Within r2SCAN+rVV10, wurtzite-structure AlN with 16.7% of its cation sites occupied by B ((0001) thin film, +2% epitaxial strain, one Al40B8N48 SQS supercell, lowest unconstrained path found for ferroelectric switching of 48 f.u.) is found to have a volume per cation site (TS) of 19.87 Å³, a transition-state c/a ratio of 1.573 and a calculated E_g (at the transition state) of 4.33 eV.
Within r2SCAN+rVV10, zinc-blende-type AlN alloyed with Zn and Ta at cation fractions of 8.33% and 4.17%, respectively (no applied stress, one SQS realization with cell contents Al42Zn4Ta2N48) is found to have a volume per cation of 21.36 Å³.
HfO2 (polar orthorhombic, Pca2_1) with Zr on 25% of cation sites, dopants filling adjacent cation planes in turn, the planes perpendicular to the orthorhombic c axis of the polar phase (no applied stress or strain, modeled with a Hf24Zr8O64 cell) was studied in r2SCAN+rVV10, where its volume per cation equals 33.30 Å³ and its mean displacement of the anions along the polar axis from the cubic fluorite positions equals 0.287 Å.
Within r2SCAN+rVV10, wurtzite-structure GaN with 25% of its cation sites occupied by Y (no applied stress, one SQS realization with cell contents Ga36Y12N48) is found to have a volume per cation of 25.46 Å³, a ratio of lattice constants c/a of 1.577 and a mean wurtzite internal parameter u of 0.3863.